According to r²SCAN+rVV10, Li2CaRh2Ga2 in R-3m, no. 166 has a shear modulus of 26 GPa and an elastic modulus of 67 GPa.
At the r2SCAN meta-GGA level, In3Ga8CmF36 in P321, no. 150 shows a shear modulus of 32 GPa and an elastic modulus of 71 GPa.
At the r²SCAN+U level, Cs3Mo12O36(AsO4) in I23, no. 197 shows a shear modulus of 10 GPa and an elastic modulus of 26 GPa.
At the r2SCAN meta-GGA level, Mg5In2Ga4O8(PO4)4 in C2/m, no. 12 shows a shear modulus of 68 GPa and an elastic modulus of 173 GPa.
At the r2SCAN meta-GGA level, Cu11Au7Si2 in P1 shows a shear modulus of 28 GPa and an elastic modulus of 79 GPa.
According to r²SCAN+rVV10, Mg4Zn4As2Te3Se2 in R3m, no. 160 has a shear modulus of 23 GPa and an elastic modulus of 60 GPa.
At the r2SCAN meta-GGA level, TiVC2 in R-3m, no. 166 shows a shear modulus of 217 GPa and an elastic modulus of 522 GPa.
According to r²SCAN+U, CaFeHfSb2(PO4)6 in R3, no. 146 has a shear modulus of 44 GPa and an elastic modulus of 107 GPa.
At the r2SCAN meta-GGA level, Ti11Mo5N15 in P4mm, no. 99 shows a shear modulus of 181 GPa and an elastic modulus of 454 GPa.
At the r²SCAN+rVV10 level, Mg4NiTe4 in R3m shows a shear modulus of 11 GPa and an elastic modulus of 30 GPa.
At the DFT-LDA level, Hf5Sb3 in I4/mcm, no. 140 shows a shear modulus of 72 GPa and an elastic modulus of 184 GPa.
According to r²SCAN+rVV10, SrZn3S4 in I-42m has a shear modulus of 19 GPa and an elastic modulus of 51.1 GPa.
At the r2SCAN meta-GGA level, 2H-VS2 shows a shear modulus of 22 GPa and an elastic modulus of 56 GPa.
According to r2SCAN meta-GGA, Ca5Mg4(AsO4)6 in I4122, no. 98 has a shear modulus of 59 GPa and an elastic modulus of 150 GPa.
According to r2SCAN meta-GGA, La6WN8 in Fm-3m has a shear modulus of 74 GPa and an elastic modulus of 188 GPa.
At the r2SCAN meta-GGA level, LiCa3RuO6 in R-3c shows a shear modulus of 63 GPa and an elastic modulus of 161 GPa.
According to r2SCAN meta-GGA, RbHf4Ta2N9 in P-1, no. 2 has a shear modulus of 39 GPa and an elastic modulus of 100 GPa.
At the r²SCAN+rVV10 level, PbCdI4 in I41/a, no. 88 shows a shear modulus of 6 GPa and an elastic modulus of 16 GPa.
According to r2SCAN meta-GGA, FeNiP in P-62m, no. 189 has a shear modulus of 78 GPa and an elastic modulus of 203 GPa.
According to r2SCAN meta-GGA, BaZr4Tc2RuSn in P4/nmm has a shear modulus of 36 GPa and an elastic modulus of 90 GPa.
According to r2SCAN meta-GGA, Na2PdSnSe4 in I4/mcm, no. 140 has a shear modulus of 8 GPa and an elastic modulus of 23 GPa.
According to r²SCAN+rVV10, CaLa3N in Pm-3m, no. 221 has a shear modulus of 21 GPa and an elastic modulus of 56 GPa.
According to r2SCAN meta-GGA, Gd2Hf2O7 in Fd-3m, no. 227 has a shear modulus of 101 GPa and an elastic modulus of 257 GPa.
According to r²SCAN+rVV10, RbHgBr3 in P4/mmm has a shear modulus of 11 GPa and an elastic modulus of 29 GPa.
At the r2SCAN meta-GGA level, Ni3ZnGaAl in P3m1 shows a shear modulus of 55 GPa and an elastic modulus of 148 GPa.
At the r2SCAN meta-GGA level, HfRh in Cmcm, no. 63 shows a shear modulus of 34 GPa and an elastic modulus of 95 GPa.
At the r2SCAN meta-GGA level, sodalite-type ZnO shows a shear modulus of 27 GPa and an elastic modulus of 75 GPa. In the lab, ZnO (wurtzite, P63mc) shows a Young's modulus of 124 GPa. In the lab, ZnO (zincite, P63mc) shows a shear modulus of 46.8 GPa (298 K, isotropic average).
At the r²SCAN+rVV10 level, KCuTe in P63/mmc, no. 194 shows a shear modulus of 23 GPa and an elastic modulus of 56 GPa.
According to r2SCAN meta-GGA, Ba2Bi2O5 in Pbam, no. 55 has a shear modulus of 35 GPa and an elastic modulus of 89 GPa.
According to r2SCAN meta-GGA, CoIr2 in P-3m1 has a shear modulus of 183 GPa and an elastic modulus of 459 GPa.
According to r2SCAN meta-GGA, MgTi3Zn2Ga10 in P4/mmm, no. 123 has a shear modulus of 52 GPa and an elastic modulus of 132 GPa.
According to r²SCAN+rVV10, AgBiS2 in Fd-3m, no. 227 has a shear modulus of 20 GPa and an elastic modulus of 56 GPa.